Calculated properties

2H-ZnSe, +1% biaxial strain in the (11-20) plane by GW (G₀W₀@HSE06) => computed electronic band gap 2.8 eV; vs experimental value: unstrained ZnSe (wurtzite, P63mc): band gap 2.8 eV (0 K, direct)
SrGeP in P4/nmm, no. 129 by vdW-DF-cx => electronic DOS in a window of about ±0.2 eV centered on the Fermi energy 0.293 states/eV per atom
Mn2GaC in P63/mmc, on the lattice of Mo2GaC by HSE06 hybrid DFT => min. optical phonon freq. at Γ (imag. as negative) 75.61 cm^-1
Sn4TiS4Se6 in P3m1, no. 156, +2.25% biaxial strain in the (0001) plane by r²SCAN+D3(BJ) => perpendicular strain ε⊥ along the (0001) normal -1.788 %
SnSiGe2 in P3m1, +3% uniaxial strain along [1-100] by DFT (PBEsol) => volume per atom 25 Å^3/atom
Ba3CaH4N4 in I4mm, no. 107 by DFT (PBEsol) (remark: doubtful: the cell and its end members may not have kept one structure) => energy of mixing ΔE_mix (reference states: BaHN and CaHN, both in space group I4mm) 39.41 meV per atom
RbK2OCl in P4/mbm, no. 127 by HSE06 hybrid DFT => 50th-percentile optical transition energy 10.73 eV
ZrCuAg2 in I4/mmm, no. 139 by r2SCAN meta-GGA => E_form 0.1 eV per atom
AuCrO2 in R-3m, no. 166, on the lattice of AuNiO2 by r2SCAN meta-GGA => min. optical phonon freq. at Γ (imag. as negative) 113.8 cm^-1
H in P63/mmc, at 4 GPa by sX-LDA => min. optical phonon freq. at Γ (imag. as negative) -286.2 cm^-1
In3AlN2As2 in C2, no. 5 by DFT-LDA => volume per atom 19 Å^3/atom
InGaAsBi in P-4m2, no. 115 by DFT (PBEsol) => E_form 0.0 eV per atom
CaLuS2 in P63/mmc by HSE06 hybrid DFT (remark: doubtful: it includes the strain energy of another functional's geometry) => E_form -2.1 eV per atom
Tl2AlH5 in P4/mmm, no. 123 by DFT-LDA => single-crystal elastic constant C33 75.59 GPa, single-crystal elastic constant C44 15.23 GPa, Poisson's ratio (Hill) 0.303, longitudinal wave speed cL in a polycrystal 2.757 km/s, vt (polycrystal) 1.465 km/s, Debye temperature from elastic wave velocities 201.8 K
BaLaN in P4/nmm, no. 129 by MACE-MPA-0 (machine-learned potential) (remark: doubtful: it relaxed to a cell whose proportions differ from the given one's by over 8%) => volume per atom 35 Å^3/atom
SrV2O6 in C2/m, no. 12, at 4 GPa by r2SCAN meta-GGA => min. optical phonon freq. at Γ (imag. as negative) 102.2 cm^-1, orientationally averaged electronic relative permittivity εr,∞ 4.801, zero-frequency electronic refractive index (directional average) 2.191